First-principles data

- Ge–Si bond cleavage in GeH₃-SiH₃ (a cluster model of SiGe) by HF together with H₃O⁺ in aqueous solution, 3 additional explicit water molecules, 1 M preassociated etchant, direct pathway without adduct formation: PBE0-D3(BJ)/SMD//B3LYP-D4 (remark: this method missed its lab check) relative Gibbs energy of the pre-reactive complex (25 °C, separated reactants as zero) 28.7 kJ mol⁻¹, relative Gibbs energy of the TS at 25 °C (Ge-F formation, Ge-Si cleavage and 3 H transfers, separated reactants = 0) 186.5 kJ mol⁻¹, free energy of the product complex with respect to the isolated reactants at 25 °C 22.4 kJ mol⁻¹
- oxidation of the Ge–H bond of GeH₃-H in aqueous H₂O₂/HF solution, 3 additional explicit water molecules, 1 M preassociated etchant, single-step oxidation: ωB97M-V/C-PCM//B3LYP-D4 (remark: this method missed its lab check) relative Gibbs energy of the pre-reactive complex (25 °C, separated reactants as zero) 35.7 kJ mol⁻¹, free energy of the product complex with respect to the isolated reactants at 25 °C -342.7 kJ mol⁻¹
- cleavage of the Al–N bond by H₃PO₄ in water for the AlCl₂(H₂O)-NH₂ cluster model of AlN, explicit solvation by 3 further H2O, 1 mol dm⁻³ etchant, mechanism in which the metal first coordinates the new ligand: LC-ωPBE-D3(BJ)/SMD//B3LYP-D4 (remark: this method missed its lab check; includes the metal's uptake of water; the metal may hold too few waters) relative Gibbs energy of the pre-reactive complex (25 °C, separated reactants as zero) -23.6 kJ mol⁻¹, first transition-state free energy referenced to the reactants at infinite separation (aluminum–oxygen bond formation, 25 °C) 14.2 kJ mol⁻¹, Gibbs free energy at 25 °C of intermediate Int1 (after the metal binds a new ligand other than water, before bond cleavage) referenced to the infinitely separated reactants -1.8 kJ mol⁻¹, ΔG(TS2, 3 H transfers) vs. separated reactants at 25 °C -1.4 kJ mol⁻¹, free energy of intermediate 2, with the bond unbroken and a new non-aqua ligand on the metal centre, relative to the isolated reactants at 25 °C -46.2 kJ mol⁻¹, Gibbs free energy change from the isolated reactants to the third transition state (coupled Al-N cleavage and H transfer) at 25 °C 20.0 kJ mol⁻¹
- Si–Si bond cleavage in the silicon cluster model Si(SiH₃)(OH)₂-SiH₃ by HF with HCl in aqueous solution, associative mechanism, 3 additional explicit waters, preformed etchant complex at 1 mol/L: r2SCAN-D4/SMD//B3LYP-D4 (remark: this method missed its lab check) relative Gibbs energy of the pre-reactive complex (25 °C, separated reactants as zero) 11.4 kJ mol⁻¹
- Ga–O bond cleavage in Ga(OH)F(H₂O)-OGa(OH)₂(H₂O) (a cluster model of Ga₂O₃) by HF together with H₃O⁺ in aqueous solution, 3 extra explicit H2O, [preassociated etchant] = 1 M, via initial coordination of the entering group to the metal: ωB97M-V/C-PCM//B3LYP-D4 (remark: this method missed its lab check; includes the metal's uptake of water; the metal may hold too few waters; forms with a further bridge, which can be much lower, were left out) relative Gibbs energy of the pre-reactive complex (25 °C, separated reactants as zero) -61.7 kJ mol⁻¹, first transition-state free energy referenced to the reactants at infinite separation (gallium–fluorine bond formation, 25 °C) -57.3 kJ mol⁻¹, Gibbs free energy at 25 °C of intermediate Int1 (after the metal binds a new ligand other than water, before bond cleavage) referenced to the infinitely separated reactants -92.6 kJ mol⁻¹, relative free energy of the second transition structure (H transfer) at 25 °C, with the sum of the isolated reactants set to zero -49.7 kJ mol⁻¹, free energy of intermediate 2, with the bond unbroken and a new non-aqua ligand on the metal centre, relative to the isolated reactants at 25 °C -41.6 kJ mol⁻¹, free energy of the third transition state (Ga-O bond breaking) with respect to the isolated reactants at 25 °C -44.9 kJ mol⁻¹
- Si(OSiH₃)(SiH₃)₂-H + OH⁻ + N(CH₃)₄⁺ (aq), Si-H bond cleavage (Si native oxide cluster model), associative mechanism, 3 additional explicit waters, preformed etchant complex at 1 mol/L: ωB97M-V/SMD//B3LYP-D4 (remark: this method missed its lab check) relative Gibbs energy of the pre-reactive complex (25 °C, separated reactants as zero) 26.6 kJ mol⁻¹, Gibbs energy of activation for TS1 measured from the separated reactants (Si-O formation and H transfer, 25 °C) 26.7 kJ mol⁻¹, Gibbs free energy at 25 °C of adduct intermediate Int1 referenced to the infinitely separated reactants -1.5 kJ mol⁻¹, Gibbs free energy of the second intermediate (bond cleaved, new group on the central atom) relative to the separated reactants at 25 °C 18.1 kJ mol⁻¹, free energy of the product complex with respect to the isolated reactants at 25 °C -91.2 kJ mol⁻¹
- aqueous cleavage of the Ge-Ge bond of Ge(OH)2-Ge on an edge of a ten-atom cage cut from germanium and capped with H, as on a (100) face (a cluster model of germanium) by F⁻, 3 additional explicit water molecules, 1 M etchant, associative mechanism: PBE0-D3(BJ)/SMD//B3LYP-D4 (remark: this method missed its lab check) relative Gibbs energy of the pre-reactive complex (25 °C, separated reactants as zero) 18.3 kJ mol⁻¹, first transition-state free energy referenced to the reactants at infinite separation (germanium–fluorine bond formation, 25 °C) 70.2 kJ mol⁻¹, Gibbs free energy at 25 °C of adduct intermediate Int1 referenced to the infinitely separated reactants 47.8 kJ mol⁻¹, free energy of the second transition state (Ge–Ge bond breaking) with respect to the isolated reactants at 25 °C 101.1 kJ mol⁻¹, Gibbs free energy of the second intermediate (bond cleaved, new group on the central atom) relative to the separated reactants at 25 °C 94.3 kJ mol⁻¹, G_rel of the 3rd TS (H transfer, T = 25 °C, zero at separated reactants) 117.9 kJ mol⁻¹
- cleavage of the Si–O bond by H₃PO₄ in water for the Si(OH)₂F-OSiH₃ cluster model of SiO₂, 2 additional explicit water molecules, 1 M etchant, associative mechanism: ωB97M-V/C-PCM//B3LYP-D4 (remark: this method missed its lab check) relative Gibbs energy of the pre-reactive complex (25 °C, separated reactants as zero) 11.0 kJ mol⁻¹, first transition-state free energy referenced to the reactants at infinite separation (silicon–oxygen bond formation, 25 °C) 26.7 kJ mol⁻¹, Gibbs free energy at 25 °C of adduct intermediate Int1 referenced to the infinitely separated reactants 13.4 kJ mol⁻¹, relative free energy of the second transition structure (H transfer) at 25 °C, with the sum of the isolated reactants set to zero 54.0 kJ mol⁻¹, G_rel of intermediate 2 (adduct, 25 °C, reference: reactants at infinite separation) 50.3 kJ mol⁻¹, free energy of the product complex with respect to the isolated reactants at 25 °C 33.5 kJ mol⁻¹
- aqueous cleavage of the Zn-O bond of Zn(OH)(H2O)2-OZn(OH)(H2O)2 (a cluster model of an oxide of In, Ga, Zn or Sn, such as IGZO or ITO) by HF with H3O⁺, 3 extra explicit H2O, [preassociated etchant] = 1 M, via initial coordination of the entering group to the metal: ωB97M-V/C-PCM//B3LYP-D4 (remark: this method missed its lab check; includes the metal's uptake of water; the metal may hold too few waters; forms with a further bridge, which can be much lower, were left out) relative Gibbs energy of the pre-reactive complex (25 °C, separated reactants as zero) -133.8 kJ mol⁻¹, first transition-state free energy referenced to the reactants at infinite separation (zinc–fluorine bond formation, 25 °C) -117.1 kJ mol⁻¹, G_rel of the intermediate after coordination of a new non-water ligand to the metal and before bond cleavage (25 °C, reference: separated reactants) -137.8 kJ mol⁻¹, relative free energy of TS2 at 25 °C (Zn-O cleavage, separated reactants taken as zero) -103.1 kJ mol⁻¹, free energy of the product complex with respect to the isolated reactants at 25 °C -122.8 kJ mol⁻¹
- aqueous-phase oxidation by the HO₂⁻ anion of the Si–H bond in SiGe modeled as a SiH(GeH₃)(OH)–H cluster, reactants plus 3 explicit H2O, etchant conc. 1 M, multistep oxidative route: ωB97M-V/C-PCM//B3LYP-D4 (remark: this method missed its lab check) relative Gibbs energy of the pre-reactive complex (25 °C, separated reactants as zero) -17.1 kJ mol⁻¹, first transition-state free energy referenced to the reactants at infinite separation (silicon–oxygen bond formation, 25 °C) 14.6 kJ mol⁻¹, ΔG(INT) vs. separated reactants (adduct, 25 °C) -15.2 kJ mol⁻¹, free energy of the product complex with respect to the isolated reactants at 25 °C -450.1 kJ mol⁻¹
- the aqueous cleavage of the Si-O bond of Si(OH)2F-OSiH3 (a cluster model of SiO2) by F⁻, 2 further explicit waters, etchant at 1 mol/L, associative path: ωB97M-V/SMD//B3LYP-D4 (remark: this method missed its lab check) relative Gibbs energy of the pre-reactive complex (25 °C, separated reactants as zero) -3.9 kJ mol⁻¹, first transition-state free energy referenced to the reactants at infinite separation (silicon–fluorine bond formation, 25 °C) 2.8 kJ mol⁻¹, ΔG(INT) vs. separated reactants (adduct, 25 °C) -15.5 kJ mol⁻¹, relative free energy of TS2 at 25 °C (Si-O cleavage, separated reactants taken as zero) 39.4 kJ mol⁻¹, free energy of the product complex with respect to the isolated reactants at 25 °C -4.0 kJ mol⁻¹
- reaction Si(SiH₃)₂(OH)-SiH₃ + NH₃ (Si-Si cleavage, aqueous, Si cluster model), 3 additional explicit water molecules, 1 M etchant, associative mechanism: PBE0-D3(BJ)/SMD//B3LYP-D4 (remark: this method missed its lab check) relative Gibbs energy of the pre-reactive complex (25 °C, separated reactants as zero) 10.7 kJ mol⁻¹, Gibbs free energy at 25 °C of adduct intermediate Int1 referenced to the infinitely separated reactants 56.7 kJ mol⁻¹, Gibbs free energy of the second intermediate (bond cleaved, new group on the central atom) relative to the separated reactants at 25 °C 105.8 kJ mol⁻¹, G_rel of the 3rd TS (H transfer, T = 25 °C, zero at separated reactants) 103.4 kJ mol⁻¹, free energy of the product complex with respect to the isolated reactants at 25 °C -9.4 kJ mol⁻¹
- Ge-H cleavage reaction between the NH₂O⁻ anion and SiGe in aqueous media (cluster model: Ge(SiH₃)₃-H), 3 additional explicit water molecules, 1 M etchant, associative mechanism: PBE0-D3(BJ)/SMD//B3LYP-D4 (remark: this method missed its lab check) relative Gibbs energy of the pre-reactive complex (25 °C, separated reactants as zero) 31.8 kJ mol⁻¹, first transition-state free energy referenced to the reactants at infinite separation (germanium–oxygen bond formation, 25 °C) 90.9 kJ mol⁻¹, ΔG(INT) vs. separated reactants (adduct, 25 °C) 83.6 kJ mol⁻¹, relative Gibbs energy of TS2 (Ge-H cleavage and H transfer, 25 °C, separated reactants = 0) 126.3 kJ mol⁻¹, free energy of the product complex with respect to the isolated reactants at 25 °C 54.6 kJ mol⁻¹
- the aqueous cleavage of the Ti-N bond of Ti(OH)3-NHTi(OH)3 (a cluster model of the oxidised surface of a nitride of Ti) by two HF, 3 further explicit waters, etchant at 1 mol/L, its parts already together, a path on which the metal first binds the new group: ωB97M-V/SMD//B3LYP-D4 (remark: this method missed its lab check; includes the metal's uptake of water; the metal may hold too few waters; forms with a further bridge, which can be much lower, were left out) relative Gibbs energy of the pre-reactive complex (25 °C, separated reactants as zero) -58.5 kJ mol⁻¹, free energy of the second transition state (formation of the Ti–F bond) relative to the isolated reactants at 25 °C -66.8 kJ mol⁻¹, free energy of intermediate 2, with the bond unbroken and a new non-aqua ligand on the metal centre, relative to the isolated reactants at 25 °C -114.1 kJ mol⁻¹, free energy of the third transition state (Ti-N bond breaking) with respect to the isolated reactants at 25 °C -80.5 kJ mol⁻¹
- the aqueous cleavage of the Si-Ge bond of SiH(GeH3)(OH)-GeH3 (a cluster model of SiGe) by water (helped by H3PO4), 3 further explicit waters, etchant at 1 mol/L, direct path with no adduct: r2SCAN-D4/SMD//B3LYP-D4 (remark: this method missed its lab check) relative Gibbs energy of the pre-reactive complex (25 °C, separated reactants as zero) 10.3 kJ mol⁻¹, free energy of activation for the first step (Si–O bond formation with Si–Ge bond scission and H transfer) measured from the separated reactants at 25 °C 90.7 kJ mol⁻¹, ΔG(separated reactants → intermediate) at 25 °C, with the bond cleaved and a new substituent on the central atom 72.1 kJ mol⁻¹, ΔG(TS2, 2 H transfers) vs. separated reactants at 25 °C 61.2 kJ mol⁻¹, free energy of the product complex with respect to the isolated reactants at 25 °C -53.9 kJ mol⁻¹
- aqueous cleavage of the Si-O bond of Si-OH at a bridgehead of the cage Si(OSiH2O)3SiH (a cluster model of SiO2) by H3PO4, 3 additional explicit water molecules, 1 M etchant, associative mechanism: ωB97M-V/C-PCM//B3LYP-D4 (remark: this method missed its lab check) relative Gibbs energy of the pre-reactive complex (25 °C, separated reactants as zero) 23.6 kJ mol⁻¹, first transition-state free energy referenced to the reactants at infinite separation (silicon–oxygen bond formation, 25 °C) 60.6 kJ mol⁻¹, Gibbs free energy at 25 °C of adduct intermediate Int1 referenced to the infinitely separated reactants 52.1 kJ mol⁻¹, G_rel of intermediate 2 (adduct, 25 °C, reference: reactants at infinite separation) 62.5 kJ mol⁻¹, free energy of the third transition state (Si-O bond breaking) with respect to the isolated reactants at 25 °C 63.6 kJ mol⁻¹, free energy of the product complex with respect to the isolated reactants at 25 °C 13.2 kJ mol⁻¹
- Y–O bond cleavage in Y(OH)F(H₂O)-OY(OH)₂(H₂O) (a cluster model of Y₂O₃) by HF together with H₃O⁺ in aqueous solution, 3 extra explicit H2O, [preassociated etchant] = 1 M, via initial coordination of the entering group to the metal: r2SCAN-D4/SMD//B3LYP-D4 (remark: this method missed its lab check; includes the metal's uptake of water; the metal may hold too few waters; forms with a further bridge, which can be much lower, were left out) relative Gibbs energy of the pre-reactive complex (25 °C, separated reactants as zero) -190.0 kJ mol⁻¹
- In–N bond oxidation in InCl₂(H₂O)-NH₂ (InN cluster model) by aqueous H₂O₂, reactants plus 3 explicit H2O, etchant conc. 1 M, multistep oxidative route: ωB97M-V/SMD//B3LYP-D4 (remark: this method missed its lab check; includes the metal's uptake of water; the metal may hold too few waters) relative Gibbs energy of the pre-reactive complex (25 °C, separated reactants as zero) -8.5 kJ mol⁻¹, Gibbs energy of activation for TS1 measured from the separated reactants (In-O formation and H transfer, 25 °C) 31.8 kJ mol⁻¹
- aqueous cleavage of the Si-C bond of Si(OH)2F-CH2SiH3 (a cluster model of SiC or SiCO) by water (helped by ethylenediamine), 3 additional explicit water molecules, 1 M etchant, associative mechanism: ωB97M-V/C-PCM//B3LYP-D4 (remark: this method missed its lab check) relative Gibbs energy of the pre-reactive complex (25 °C, separated reactants as zero) 2.9 kJ mol⁻¹, Gibbs free energy of the first transition state (Si-O bond formation and 2 H transfers) relative to the separated reactants at 25 °C 39.8 kJ mol⁻¹, ΔG(INT) vs. separated reactants (adduct, 25 °C) 29.7 kJ mol⁻¹, free energy of the second transition state (Si–C bond breaking, 2 hydrogen transfers) with respect to the isolated reactants at 25 °C 124.8 kJ mol⁻¹, free energy of the product complex with respect to the isolated reactants at 25 °C -76.6 kJ mol⁻¹
- NH₃-assisted hydrolysis of the Si–N bond in the silicon nitride cluster model Si(NH₂)(OH)₂-NHSiH₃ in aqueous solution, 3 additional explicit water molecules, 1 M etchant, associative mechanism: r2SCAN-D4/SMD//B3LYP-D4 (remark: this method missed its lab check) relative Gibbs energy of the pre-reactive complex (25 °C, separated reactants as zero) 11.7 kJ mol⁻¹, Gibbs energy of activation for TS1 measured from the separated reactants (Si-O formation and H transfer, 25 °C) 41.1 kJ mol⁻¹, Gibbs free energy at 25 °C of adduct intermediate Int1 referenced to the infinitely separated reactants 12.2 kJ mol⁻¹, G_rel of intermediate 2 (adduct, 25 °C, reference: reactants at infinite separation) -7.3 kJ mol⁻¹, G_rel of the 3rd TS (H transfer, T = 25 °C, zero at separated reactants) 23.4 kJ mol⁻¹, relative Gibbs energy of intermediate 3 (adduct, 25 °C, separated reactants = 0) 18.3 kJ mol⁻¹
- the aqueous cleavage of the Si-N bond of Si(OH)3-NH2 (a cluster model of silicon nitride) by HF2⁻, 6 further explicit waters, etchant at 1 mol/L, associative path: r2SCAN-D4/SMD//B3LYP-D4 (remark: this method missed its lab check) relative Gibbs energy of the pre-reactive complex (25 °C, separated reactants as zero) -11.3 kJ mol⁻¹, first transition-state free energy referenced to the reactants at infinite separation (silicon–fluorine bond formation, 25 °C) 15.3 kJ mol⁻¹, ΔG(INT) vs. separated reactants (adduct, 25 °C) -33.1 kJ mol⁻¹, relative free energy of TS2 at 25 °C (Si-N cleavage, separated reactants taken as zero) -24.3 kJ mol⁻¹, free energy of the product complex with respect to the isolated reactants at 25 °C -55.0 kJ mol⁻¹
- aqueous cleavage of the Si-Si bond of SiF3-SiH2PH2 (a cluster model of phosphorus-doped silicon) by HF, 3 additional explicit water molecules, 1 M etchant, associative mechanism: ωB97M-V/C-PCM//B3LYP-D4 (remark: this method missed its lab check) relative Gibbs energy of the pre-reactive complex (25 °C, separated reactants as zero) 33.6 kJ mol⁻¹, Gibbs energy of the first transition state relative to the separated reactants (Si-F forms, Si-O forms and H transfer, 25 °C) 59.0 kJ/mol, ΔG(INT) vs. separated reactants (adduct, 25 °C) 50.5 kJ mol⁻¹, free energy of the second transition state (Si–Si bond breaking with hydrogen transfer) with respect to the isolated reactants at 25 °C 124.9 kJ mol⁻¹, free energy of the product complex with respect to the isolated reactants at 25 °C -88.5 kJ mol⁻¹
- aqueous cleavage of the Si-O bond of Si(OH)2F-OH by HO2⁻ (keeping its O-O bond), 3 additional explicit water molecules, 1 M etchant, associative mechanism: DLPNO-CCSD(T)/CBS//B3LYP-D4 plus ωB97M-V/SMD solvation (remark: this method missed its lab check) relative Gibbs energy of the pre-reactive complex (25 °C, separated reactants as zero) -17.7 kJ mol⁻¹, first transition-state free energy referenced to the reactants at infinite separation (silicon–oxygen bond formation, 25 °C) 12.6 kJ mol⁻¹, ΔG(INT) vs. separated reactants (adduct, 25 °C) -21.7 kJ mol⁻¹, ΔG‡ of the second TS (Si–O scission with H transfer, 25 °C) measured from the separated reactants 40.6 kJ mol⁻¹, free energy of the product complex with respect to the isolated reactants at 25 °C -4.6 kJ mol⁻¹
- aqueous reaction of water with the SiO₂ model cluster Si(OSiH₃)(OH)₂-OSiH₃ that breaks the Si–O bond, associative path, 1 extra explicit water, pure water: ωB97M-V/SMD//B3LYP-D4 (remark: this method missed its lab check) relative Gibbs energy of the pre-reactive complex (25 °C, separated reactants as zero) 13.3 kJ mol⁻¹, Gibbs free energy of the first transition state (Si-O bond formation and 2 H transfers) relative to the separated reactants at 25 °C 112.3 kJ mol⁻¹, ΔG(INT) vs. separated reactants (adduct, 25 °C) 76.2 kJ mol⁻¹, relative free energy of TS2 at 25 °C (Si-O cleavage, separated reactants taken as zero) 76.5 kJ mol⁻¹, free energy of the product complex with respect to the isolated reactants at 25 °C 27.6 kJ mol⁻¹
- the aqueous cleavage of the Si-Si bond of Si(OH)F-Si on an edge of a ten-atom cage cut from silicon and capped with H, as on a (100) face (a cluster model of silicon) by OH⁻ with N(CH3)4⁺, 3 further explicit waters, etchant at 1 mol/L, its parts already together, associative path: PBE0-D3(BJ)/SMD//B3LYP-D4 (remark: this method missed its lab check) relative Gibbs energy of the pre-reactive complex (25 °C, separated reactants as zero) -36.5 kJ mol⁻¹, Gibbs free energy of the first transition state (Si-O bond formation and 2 H transfers) relative to the separated reactants at 25 °C 24.8 kJ mol⁻¹, Gibbs free energy at 25 °C of adduct intermediate Int1 referenced to the infinitely separated reactants -19.9 kJ mol⁻¹, free energy of the second transition state (Si–Si bond breaking) with respect to the isolated reactants at 25 °C -24.5 kJ mol⁻¹, Gibbs free energy of the second intermediate (bond cleaved, new group on the central atom) relative to the separated reactants at 25 °C -47.1 kJ mol⁻¹, G_rel of the 3rd TS (H transfer, T = 25 °C, zero at separated reactants) -35.4 kJ mol⁻¹
- the aqueous cleavage of the Si-N bond of Si(OH)3-NHBH2 (a cluster model of SiBN) by water (helped by H3PO4), 3 further explicit waters, etchant at 1 mol/L, direct path with no adduct: r2SCAN-D4/SMD//B3LYP-D4 (remark: this method missed its lab check) relative Gibbs energy of the pre-reactive complex (25 °C, separated reactants as zero) 8.7 kJ mol⁻¹
- Cd–Te bond oxidation in Cd(OH)(H₂O)₂-TeH (CdTe cluster model) by aqueous H₂O₂, reactants plus 3 explicit H2O, etchant conc. 1 M, multistep oxidative route: ωB97M-V/C-PCM//B3LYP-D4 (remark: this method missed its lab check; a structure keeps a stray imaginary mode; includes the metal's uptake of water; the metal may hold too few waters) relative Gibbs energy of the pre-reactive complex (25 °C, separated reactants as zero) -14.0 kJ mol⁻¹, Gibbs energy of the first intermediate relative to the separated reactants, with the bond whole and no new group other than water on the metal after the oxidant has split, 25 °C -149.8 kJ mol⁻¹, relative free energy of the second transition structure (H transfer) at 25 °C, with the sum of the isolated reactants set to zero -150.9 kJ mol⁻¹, Gibbs energy of the second intermediate relative to the separated reactants, with the bond intact and no new group other than water on the metal after the oxidant has split, 25 °C -150.8 kJ mol⁻¹, G(TS3, Cd-O forming) − G(separated reactants) at 25 °C -146.2 kJ mol⁻¹, Gibbs energy of the third intermediate relative to the separated reactants (with the bond whole and a new group other than water on the metal after the oxidant has split, 25 °C) -159.8 kJ/mol
- Si(OSiH₃)(OH)₂–OSiH₃ + H₃O⁺(aq) (Si–O acid hydrolysis, SiO₂ cluster model), 2 additional explicit water molecules, 1 M etchant, associative mechanism: PBE0-D3(BJ)/SMD//B3LYP-D4 (remark: this method missed its lab check; probably too high, as the hydronium must stay beside the bond) relative Gibbs energy of the pre-reactive complex (25 °C, separated reactants as zero) 19.3 kJ mol⁻¹, Gibbs energy of activation for TS1 measured from the separated reactants (Si-O formation and H transfer, 25 °C) 83.8 kJ mol⁻¹, ΔG(INT) vs. separated reactants (adduct, 25 °C) 75.2 kJ mol⁻¹, ΔG‡ of the second TS (Si–O scission with H transfer, 25 °C) measured from the separated reactants 86.5 kJ mol⁻¹, free energy of the product complex with respect to the isolated reactants at 25 °C 39.7 kJ mol⁻¹
- aqueous oxidation of the Si-Ge bond of Si(OH)-Ge at a corner of a ten-atom cage cut from silicon and capped with H, as on a (111) face, with Si elsewhere (a cluster model of SiGe) by peracetic acid, reactants plus 3 explicit H2O, etchant conc. 1 M, multistep oxidative route: LC-ωPBE-D3(BJ)/SMD//B3LYP-D4 (remark: this method missed its lab check) relative Gibbs energy of the pre-reactive complex (25 °C, separated reactants as zero) 13.8 kJ mol⁻¹, Gibbs energy of activation for TS1 measured from the separated reactants (Si-O formation and H transfer, 25 °C) 76.7 kJ mol⁻¹, ΔG(INT) vs. separated reactants (adduct, 25 °C) 75.1 kJ mol⁻¹, relative free energy ΔG of transition state 2 (Ge–O formation with rupture of Si–Ge and O–O) at 25 °C with the separated reactants taken as zero 108.6 kJ mol⁻¹, free energy of the product complex with respect to the isolated reactants at 25 °C -416.7 kJ mol⁻¹
- aqueous SiH(GeH₃)₂-OH + HF₂⁻ reaction (Si–O cleavage, SiGe cluster model), 3 additional explicit water molecules, 1 M etchant, associative mechanism: ωB97M-V/SMD//B3LYP-D4 (remark: this method missed its lab check) relative Gibbs energy of the pre-reactive complex (25 °C, separated reactants as zero) 19.8 kJ mol⁻¹, first transition-state free energy referenced to the reactants at infinite separation (silicon–fluorine bond formation, 25 °C) 52.2 kJ mol⁻¹, ΔG(INT) vs. separated reactants (adduct, 25 °C) 32.7 kJ mol⁻¹, ΔG(TS2, Si–O cleavage + 2 H transfers) vs. separated reactants at 25 °C 46.9 kJ mol⁻¹, free energy of the product complex with respect to the isolated reactants at 25 °C -4.6 kJ mol⁻¹
- the aqueous oxidation of the Ge-Ge bond of GeH(OH)2-GeH3 (a cluster model of germanium) by H2O2 with F⁻, 3 further explicit waters, etchant at 1 mol/L, its parts already together, multistep oxidation: ωB97M-V/C-PCM//B3LYP-D4 (remark: this method missed its lab check) relative Gibbs energy of the pre-reactive complex (25 °C, separated reactants as zero) 13.8 kJ mol⁻¹, Gibbs free energy of the first transition state (Ge-O bond formation and 2 H transfers) relative to the separated reactants at 25 °C 59.3 kJ mol⁻¹, ΔG(INT) vs. separated reactants (adduct, 25 °C) 42.5 kJ mol⁻¹, G(TS2) − G(separated reactants) for Ge–O bond making, Ge–Ge and O–O bond breaking and H transfer at 25 °C 113.1 kJ mol⁻¹, free energy of the product complex with respect to the isolated reactants at 25 °C -367.5 kJ mol⁻¹
- the aqueous cleavage of the Ge-H bond of GeH2(GeH3)-H (a cluster model of germanium) by acid hydrolysis with H3O⁺, 3 further explicit waters, etchant at 1 mol/L, direct path with no adduct: PBE0-D3(BJ)/SMD//B3LYP-D4 (remark: this method missed its lab check) relative Gibbs energy of the pre-reactive complex (25 °C, separated reactants as zero) 27.1 kJ mol⁻¹, ΔG‡ vs. separated reactants (Ge–O formation, Ge–H cleavage, 2 H transfers, 25 °C) 140.2 kJ mol⁻¹, free energy of the product complex with respect to the isolated reactants at 25 °C 33.4 kJ mol⁻¹